Calculated properties

a-Si3N4 with an areal density of 4.3 per nm² for NH2 and 4.3 per nm² for NH, reaction N-H* + HfCpCl3 → N-HfCl3* + CpH (HfCpCl3 = trichloro(cyclopentadienyl)hafnium), A = 1.16 nm² per cell by rev-vdW-DF2//r2SCAN+rVV10 (remark: r2SCAN+rVV10 missed its lab check on barriers; its edge-sharing tetrahedra may be unusually reactive; one patch of a glass that a learned potential made; the slab has a lower form) => ΔE‡ (from the adsorbed state) 1.66 eV, ETS relative to the separated reactants 0.38 eV
amorphous SiO_x network with stoichiometry x = 1.5 (represented by Si44O66), reaction Si-Si + NH3 → Si-NH2 + H-Si of one molecule with one Si-Si bond, cleaving one typical 2.33 Å bond, attacked Si center with 3 O and 1 Si ligands, leaving Si with 1 O and 3 Si, angles to the bond at the leaving atom 104°, 108° and 114° by transition-state theory on r2SCAN+rVV10 (remark: not checked against measurements; the glass is a bond-switching model; other bonds change too; the highest of 2 saddles; no tunnelling or back reaction) => log10 per-bond rate (s⁻¹, equilibrated with 1 bar of gas, 400 °C) -13.0, log10 per-bond rate (s⁻¹, equilibrated with 1 bar of gas, 900 °C) -5.2
an O vacancy near the interface of Al2O3 on 4H-SiC(0001), 5.3 Å into the amorphous Al2O3 from interface 2, the C face, (000-1), of 4H-SiC against Al2O3, at a site bonded to 3 Al by TASK (remark: one site in one model; shallow levels aren't counted; a lower structure may be missing) => trap charge state in equilibrium with EF at Ev of 4H-SiC 2 e, q(EF = EC), 4H-SiC 0.00 e
zinc blende Al0.75Sc0.25N with Zn on 6.25% of the cation sites and compensating vacancies on 2.08% of the N sites, stress-free, one quasi-random Al33Sc12Zn3N47 cell by HSE06 on r2SCAN+rVV10 geometries (remark: not checked against measurements) => valence-band-edge shift from the wurtzite phase, referenced to the anions 0.00 eV, lowest unoccupied level relative to that of the wurtzite phase, aligned at the anions -1.21 eV
amorphous InGaZnO4 cooled from the melt at 270 K/ps, In atom (bonded to 6 O; 3.91 Å from the defect) at an O vacancy holding one H (charge +1; as H on metal; the missing O was bonded to 2 In and 1 Ga; nearest metals Ga at 1.9 Å, In at 2.1 Å, In at 2.5 Å, Ga at 3.5 Å and In at 3.5 Å) by r2SCAN meta-GGA (remark: not checked against measurements; a learned potential made the glass; without the cell's charged background, about 0.2 eV higher per unit of positive charge; with the core hole its sign may differ) => initial-state In 1s core-level shift (CLS) from the mean In binding energy in the defect-free film 0.01 eV, In 1s binding energy shift in the initial-state approximation, relative to the same atom without the defect -0.03 eV
Al(C2H5)2Br* → Al(C2H5)2* + Br* on the Al-terminated Al3Ti(110) surface by harmonic transition-state theory on rev-vdW-DF2 (remark: this method missed its lab check on barriers; only an estimate, as no saddle converged; a reactant or product has no intact minimum) => base-10 logarithm of the per-site reverse rate constant in s⁻¹ at 300 °C and unit coverages 12.0
gas-phase dissociation EtNH2 → C2H5 + NH2, parent molecule: ethylamine by r2SCAN-D4//ωB97X-D3(BJ) (remark: not checked against measurements) => bond dissociation energy at 0 K 3.23 eV
Na atom dissolved interstitially in amorphous TaC, relaxation started from the biggest holes in the network, averaged over sites by PBEsol on r2SCAN geometries (remark: the same calculation in r2SCAN missed its lab check; a learned potential made the glass; the glass settled further at some sites; single hops understate the barrier to diffusion) => lowest single-hop migration barrier 2.21 eV, solution energy at the easiest hop's saddle against bulk Na 2.73 eV
a free-standing (011) film of 8 cation layers cut from polar orthorhombic (Pca21) HfO2, polar axis c, at +3% biaxial strain, with 1 × (OH⁻ added on the positive face and H⁺ added on the negative face) per 39 Å² cell by r2SCAN+rVV10 (remark: not checked against measurements) => mean cation q_Bader (cation layer 7 from the +P face) 2.68 e, mean cation q_Bader (cation layer 8 from the +P face) 2.60 e
LuAu3 (Pmmn), r2SCAN structure, axes a < c < b by DFT (PBEsol) => Sharvin conductance per unit area through the (001) plane 0.415 ×10¹⁵ S/m², Sharvin conductance per unit area through the (100) plane 0.553 ×10¹⁵ S/m², Sharvin conductance per unit area through the (010) plane 0.586 ×10¹⁵ S/m², Sharvin conductance per unit area through the (110) plane 0.553 ×10¹⁵ S/m², Sharvin conductance per unit area through the (101) plane 0.513 ×10¹⁵ S/m², Sharvin conductance per unit area through the (011) plane 0.529 ×10¹⁵ S/m²
a shorted capacitor of polar (Pca21) Hf0.5Zr0.5O2 (001) between Mo(110) electrodes, 8 cation planes thick, ordered alloy, bcc Mo strained to fit the film, abrupt single-domain model, polarization counted from cubic fluorite, with Ta in place of all the outermost cations and 1/2 O added for each outermost cation at its top interface by PBEsol on r2SCAN+rVV10 geometries (remark: not checked against measurements; such voltages were far off in lab checks, mostly with the wrong sign) => built-in voltage (ΦBn,top − ΦBn,bottom)/q at D = 0 0.09 V
bare Mo(110), reaction MoO2Cl2 → MoO2Cl* + Cl* at a full inhibitor layer of butylphosphonic acid (bound by BuPO3H2 → PC4H10O3* + ½ H2; 5.9 per nm²), 1.54 nm² cell, gas at 10 Pa by transition-state theory on optB88-vdW//r2SCAN+rVV10 (remark: not checked against measurements; from a constrained structure, not a true saddle; its electronic state is in doubt; the adsorbed precursor is ionized, so this holds only at about one per cell; the inhibitors move aside, over an unknown barrier; with estimated vibrations) => common logarithm of the forward reaction rate coefficient (per second, from the adsorbed state) at 400 °C -33.2
loss of SiH3 from SnH2(SiH3) to give SnH2 in the gas phase by ωB97M-V//ωB97X-D3(BJ) (remark: not checked against measurements) => bond dissociation energy at 0 K 1.75 eV
Co substituting for Si at the coincidence interface of B20 CoSi(001) with Ti(0001), one antisite atom in 1.15 nm², cells matched 6:15 at the surfaces, in-plane twist 0°, Ti strains 3.4% and -0.5% by r2SCAN meta-GGA (remark: not checked against measurements; an idealized interface, with no sites tried inside the Ti; the partner has distorted; a lower structure may exist; the host has moments that may be an artifact; the interface was relaxed in a higher electronic state; the conductor would break within itself first) => free-surface segregation energy in CoSi, antisite on the CoSi fracture surface, referenced to a bulk substitutional site (negative if bound) -0.30 eV
amorphous SiO2 with 4.1 OH per nm², HfCl4 adsorbed on a full inhibitor layer of acetic acid (bound by AcOH + OH* → C2H3O2* + H2O; 3.4 per nm²), 1.45 nm² cell by transition-state theory on HSE06-D3(BJ)//r2SCAN+rVV10 (remark: not checked against measurements; one patch of a glass that a learned potential made; the slab has a lower form; with estimated vibrations) => Arrhenius activation energy of molecular desorption at 250 °C 1.37 eV, log10 k_des (k_des in s⁻¹) for desorption of the intact molecule at 150 °C 1.5, log10 k_des (k_des in s⁻¹) for desorption of the intact molecule at 250 °C 4.6, log10 k_des (k_des in s⁻¹) for desorption of the intact molecule at 350 °C 6.7
atomic H on the stepped Ru(10-15) surface, 1.0 H atoms/nm², most stable site by r2SCAN+rVV10 on rescaled rev-vdW-DF2 geometries (remark: the same calculation in rev-vdW-DF2 missed its lab check on pure metals) => E_ads(H) vs. ½ H2(g) (exothermic if < 0) -0.76 eV
monoclinic zirconia, rhenium incorporated on the zirconium sublattice (Re_Zr), N↑ − N↓ equivalent to 2 μB at q = +1 and 3 μB at q = 0 by r2SCAN meta-GGA => configuration-coordinate difference ΔQ between the q = +1 and q = 0 equilibrium geometries 4.03 amu^½ Å, ΔR_max between charge states +1 and 0 0.41 angstrom
clean NiSi(010) (Pnma setting, b the shortest axis), C atom (bonded to 3 H and C) of intact adsorbed HNEtMe, 0.89 nm⁻² coverage by PBEsol ΔSCF on r2SCAN+rVV10 geometries (remark: its lab check passed, but had no case like this; the thin slab distorts; the surface is metastable, as it has a lower form; the hole is probably overscreened in this small cell) => C 1s XPS peak position on a Fermi-referenced binding-energy scale calibrated with one measured line 285.80 eV
sinoite (disilicon dinitride oxide), carbon incorporated on the nitrogen sublattice (C_N) by DD-RSH-CAM (remark: this method missed its lab check on levels) => emission FWHM at 300 K for electron capture in charge state 0 0.81 eV
gas-phase ion-pair formation e⁻ + SiMe2F(NHSiMe3) → SiMeF(NHSiMe3)⁺ + CH3⁻ + e⁻ by ωB97M-V//ωB97X-D3(BJ) (remark: not checked against measurements) => thermochemical threshold Eth(0 K) 9.97 eV
a-InGaZnO (In:Ga:Zn = 5:1:6), O atom (bonded to 1 In and 3 Zn at 1.98 to 2.21 Å), defect-free, melt-quenched sample 1 by HSE06 on r2SCAN geometries (remark: such values missed their lab check; a learned potential made the glass) => nuclear quadrupole coupling constant C_Q of ¹⁷O 3.50 MHz
the gas-phase dissociative electron attachment e⁻ + WHCl5 → WCl5 + H⁻ by B2GP-PLYP-D3(BJ)//ωB97X-D3(BJ) (remark: not checked against measurements) => thermochemical threshold Eth(0 K) 0.82 eV
adsorbate-free Cu2O(111), ordered monolayer of the phosphonic acid C6H6F9O3P (R-PO(OH)2 → RPO3H* + H*, R = 1H,1H,2H,2H-perfluorohexyl, H* on a surface anion), packing density 2.15 molecules/nm², 2 per supercell by r2SCAN+rVV10 on rev-vdW-DF2 geometries (remark: this kind of calculation missed its lab check; such changes were mostly too negative; a non-stoichiometric surface may be more stable; a proton has passed between the heads, so the equation gives their average form; includes a rearrangement of the surface) => surface-dipole contribution to the work function change on coating (vacuum-level step, no band bending) -0.08 eV
titanium disilicide (Cmcm), Si randomly substituted for Ti, concentration 36% on the titanium sublattice, 12.1 per 100 sites overall, frozen ions, orientationally averaged by r2SCAN + Kubo-Greenwood on PBEsol geometries (remark: not checked against measurements; the lattice partly rebuilt itself on relaxing; not fully relaxed) => residual electrical resistivity 147 uOhm cm, residual resistivity per unit defect concentration 12 μΩ cm per % of sites